gaseous MoCl3(NCMe), name: (acetonitrile)trichloromolybdenum / CCSD(T)//ωB97X-D3(BJ) (remark: not checked against measurements; the ion may have a lower form) / adiabatic electron affinity EA_ad (anion undergoes rearrangement): 2.61 eV
gaseous YCl2(PMe3), name: dichloro(trimethylphosphine)yttrium / ωB97M-V//ωB97X-D3(BJ) (remark: not checked against measurements; a ground state's spin is unsure) / adiabatic EA with the anion optimized to a complex of weakly interacting fragments: 0.80 eV
gaseous SnMe3(NMe2), name: (dimethylamido)trimethyltin / CCSD(T)//ωB97X-D3(BJ) (remark: not checked against measurements; the ion is at best metastable) / adiabatic EA: -0.43 eV / anion vertical electron detachment energy (VEDE): 0.92 eV
gaseous Cr(CO)4(PMe3), name: tetracarbonyl(trimethylphosphine)chromium / r2SCAN-D4//ωB97X-D3(BJ) (remark: not checked against measurements) / adiabatic EA: 1.78 eV / anion vertical electron detachment energy (VEDE): 2.10 eV
gaseous In(NMe3), name: (trimethylamine)indium / B2GP-PLYP-D3(BJ)//ωB97X-D3(BJ) (remark: not checked against measurements; another form is lower in this method) / adiabatic EA with the anion optimized to a complex of weakly interacting fragments: -0.09 eV / VDE of the anionic complex of weakly interacting fragments: 0.32 eV
gaseous LaCl(OEt), name: chloro(ethoxo)lanthanum / ωB97M-V//ωB97X-D3(BJ) (remark: not checked against measurements) / adiabatic EA: 0.92 eV
gaseous Hf(NMe2)3(SMe), name: tris(dimethylamido)(methanethiolato)hafnium / ωB97M-V//ωB97X-D3(BJ) (remark: not checked against measurements; the ion is at best metastable) / adiabatic EA: -0.39 eV / anion vertical electron detachment energy (VEDE): 0.33 eV
gaseous IrCp(vtms)(CO), name: carbonyl(cyclopentadienyl)(vinyltrimethylsilane)iridium / ωB97M-V//ωB97X-D3(BJ) (remark: not checked against measurements; the ion is at best metastable; a dipole-bound anion wouldn't show in this basis) / adiabatic EA: -0.10 eV